According to AM05, delta-Al3Ni2 has a density of states within about 0.2 eV of the Fermi energy of 0.259 states/eV per atom.

At the DFT-LDA level, FeRh2In [P4/mmm] (at 6 GPa) shows a density of states within about 0.2 eV of the Fermi energy of 0.996 states/eV per atom, a mean carrier speed at the Fermi energy of 2.056 10⁵ m/s, a spin polarization ratio near the Fermi energy of -73.29 % and a largest local spin magnetic moment μ_spin of 3.021 μB.

According to mBEEF, HfTi2SSe5 [P3m1] has a density of states within about 0.2 eV of the Fermi energy of 0.116 states/eV per atom.

According to DFT-LDA, SnCu [Cmcm] has a density of states within about 0.2 eV of the Fermi energy of 0.319 states/eV per atom, a mean carrier speed at the Fermi energy of 11.24 10⁵ m/s and an energy relative to the P63/mmc phase of 78.62 meV atom⁻¹.

At the r²SCAN+rVV10 level, WPtCu [I4mm] shows a density of states within about 0.2 eV of the Fermi energy of 0.430 states/eV per atom, a mean carrier speed at the Fermi energy of 5.144 10⁵ m/s, a direction-averaged ωp of 5.292 eV, an intraband plasma frequency ωp (E ∥ ab) of 5.786 eV, a ρ0λ averaged over transport directions of 11.31 10⁻¹⁶ Ω m² and a bulk resistivity × MFP, basal plane of 9.601 10⁻¹⁶ Ω m².

According to HSEsol, AgCu8 [I4/mmm] (+2.4% biaxial strain in the (001) plane, other dimensions held) (remark: doubtful: the k-mesh, or the interpolation on it, may be too coarse) has a density of states within about 0.2 eV of the Fermi energy of 0.236 states/eV per atom.

According to HISS, SrMgCu [P4/nmm] has a density of states within about 0.2 eV of the Fermi energy of 0.643 states/eV per atom.

At the r2SCAN meta-GGA level, HfNbV2C4 [Pmm2] (on the lattice of HfNbTi2C4) shows a density of states within about 0.2 eV of the Fermi energy of 0.429 states/eV per atom.

At the SOGGA11 level, Nb3CN2 [Cm] shows a density of states within about 0.2 eV of the Fermi energy of 0.421 states/eV per atom.

According to DFT-LDA, WN [P-62m] (on the lattice of TaN) has a density of states within about 0.2 eV of the Fermi energy of 0.971 states/eV per atom.

According to PBEsol+U+SOC, GdIr2Ga2 [I4/mmm] has a density of states within about 0.2 eV of the Fermi energy of 0.502 states/eV per atom, a largest local spin magnetic moment μ_spin of 6.885 μB and a highest atom-resolved orbital moment mL in absolute value of 0.007 μB.

According to HISS, Zr3SSeTe4 [P3m1] has a density of states within about 0.2 eV of the Fermi energy of 0.090 states/eV per atom.

According to vdW-DF, KSi [P3m1] has a density of states within about 0.2 eV of the Fermi energy of 0.350 states/eV per atom and a mean carrier speed at the Fermi energy of 3.422 10⁵ m/s.

According to AM05, ZrNbAs [I4/mmm] (+0.8% biaxial strain in the (001) plane) has a density of states within about 0.2 eV of the Fermi energy of 0.541 states/eV per atom.

According to r²SCAN+rVV10, Sc2ZnSi2 [P4/mbm] has a density of states within about 0.2 eV of the Fermi energy of 0.256 states/eV per atom.

According to HSE06 hybrid DFT, Mg2Ga [P-62m] has a density of states within about 0.2 eV of the Fermi energy of 0.232 states/eV per atom.

At the r²SCAN+SOC level, TaZrSi [Fmmm] shows a density of states within about 0.2 eV of the Fermi energy of 0.528 states/eV per atom.

At the r²SCAN+SOC level, PdPtAgZn [I4/mmm] shows a density of states within about 0.2 eV of the Fermi energy of 0.333 states/eV per atom.

According to HSE06 hybrid DFT, Ta2SiC [P63/mmc] has a density of states within about 0.2 eV of the Fermi energy of 0.271 states/eV per atom, an arithmetic mean of the Voigt and Reuss shear moduli of 124.1 GPa, a Young's modulus (Voigt–Reuss–Hill average) of 317.9 GPa, a C11 of 333.9 GPa, a C12 of 170.0 GPa and a C13 of 198.7 GPa.

At the rSCAN level, Y3Zr [Pm-3m] shows a density of states within about 0.2 eV of the Fermi energy of 1.422 states/eV per atom and a mean carrier speed at the Fermi energy of 2.651 10⁵ m/s.

At the GGA-PBEsol level, RuO2 [P42/mnm] (-1.5% biaxial strain in the (110) plane) shows a density of states within about 0.2 eV of the Fermi energy of 0.592 states/eV per atom, a strain energy Es of 10.61 meV atom⁻¹ and a mean in-plane normal stress in the tension-positive convention of -11.34 GPa.

At the GGA-PBEsol level, Ti2MoSb [P4/mmm] shows a density of states within about 0.2 eV of the Fermi energy of 0.792 states/eV per atom, a mean carrier speed at the Fermi energy of 3.227 10⁵ m/s, an arithmetic mean of the Voigt and Reuss shear moduli of 67.81 GPa, a Young's modulus (Voigt–Reuss–Hill average) of 177.9 GPa, a C11 of 225.1 GPa and a C12 of 133.9 GPa.

At the r2SCAN meta-GGA level, Hg2Ag3 [C2/m] shows a density of states within about 0.2 eV of the Fermi energy of 0.248 states/eV per atom.

At the N12 level, Nb2PtCu [I4/mmm] shows a density of states within about 0.2 eV of the Fermi energy of 0.706 states/eV per atom and a mean carrier speed at the Fermi energy of 5.422 10⁵ m/s.

According to r2SCAN meta-GGA, NiAg8 [I4/mmm] has a density of states within about 0.2 eV of the Fermi energy of 0.316 states/eV per atom.

According to GGA-PBEsol, TaP [Pnma] has a density of states within about 0.2 eV of the Fermi energy of 0.313 states/eV per atom.

At the HSEsol level, C54-TiSi2 (+0.8% biaxial strain in the (100) plane) shows a density of states within about 0.2 eV of the Fermi energy of 0.292 states/eV per atom.

According to BEEF-vdW, Sc2Te [I4/mmm] (+3% biaxial strain in the (001) plane) has a density of states within about 0.2 eV of the Fermi energy of 1.171 states/eV per atom, a strain energy Es of 12.65 meV atom⁻¹ and a mean in-plane normal stress in the tension-positive convention of 2.728 GPa.

At the AM05 level, YV2Sn2 [I4/mmm] (on the lattice of YV2Ge2) shows a density of states within about 0.2 eV of the Fermi energy of 0.468 states/eV per atom.

According to rMS-RPBEl, Hf6N2O [P-31m] (on the lattice of Ti6N2O) has a density of states within about 0.2 eV of the Fermi energy of 0.626 states/eV per atom.

According to HSE06 hybrid DFT, BaLa3Pd [I4mm] (on the lattice of BaSr3Pd) has a density of states within about 0.2 eV of the Fermi energy of 1.859 states/eV per atom.

At the HSE06 hybrid DFT level, CrRh2 [P63/mmc] (+2% biaxial strain in the (11-20) plane) shows a density of states within about 0.2 eV of the Fermi energy of 0.565 states/eV per atom, a strain energy Es of 17.55 meV atom⁻¹ and a mean in-plane normal stress in the tension-positive convention of 10.49 GPa.